First-principles data

The (100) surface of Au2Ag (space group Cmcm) (6.1 Å film) was studied in r2SCAN, where its computed energy gap equals 0.00 eV.
A neutral Bi vacancy in Ti6PdBi (space group Pm-3) (32-atom cell) was studied in HISS, where its density of states within about 0.4 eV of the Fermi energy equals 0.763 states/eV per atom.
Within r2SCAN+D3(BJ), the point defect Ar_i[0] in BaIrAlO6 (space group P312) (54-atom supercell, referenced to the pure elements) is found to have an energy of formation of 2.17 eV.
Within r2SCAN, the (0 1 0) surface of RbCl2F (space group Cm) (11.5 Å slab) is found to have an electron affinity χ of 3.27 eV.
ScGaNb2O8 (space group P-1) was studied in HSE06, where its computed energy gap equals 4.88 eV.
The point defect B_N[0] in magnesium boron nitride (space group P6_3/m) (28-atom supercell, referenced to the pure elements) was studied in PBEsol, where its energy of formation equals 5.74 eV.
Within HSE06, Cu substituting for Al in Mo3Co3Al2 (space group R32) (1 in 8) is found to have a density of states within about 0.4 eV of the Fermi energy of 0.599 states/eV per atom.
Within EAM (force field), the (1 0 0) surface of Fe4Co3 (space group I4/mmm) (5.6 Å slab) is found to have a specific surface energy of 1.93 J/m^2.
YPt2Ni3 (space group P6/mmm) was studied in r2SCAN, where its density of states within about 0.4 eV of the Fermi energy equals 0.778 states/eV per atom, its spin polarization P close to the Fermi level equals -43.82 %, its VRH shear modulus G equals 76.92 GPa, its E_Hill equals 201.3 GPa, its C11 equals 273.4 GPa and its C12 equals 134.1 GPa.
Within PBEsol, the (1 0 0) surface of Nb2S (space group C2/m) (20.4 Å slab) is found to have a workfunction of 3.99 eV.
The (0 0 1) surface of CaMg4Ag2 (space group P4_2/mnm) (9.1 Å slab) was studied in HSE06, where its computed energy gap equals 0.00 eV.
Within LDA, P substituting for Se (site 3 of 7) in Ga5Al3Se7S (space group P3m1) (3.57% P) (remark: doubtful) is found to have a computed maximum gap around the Fermi energy of 0.319 eV.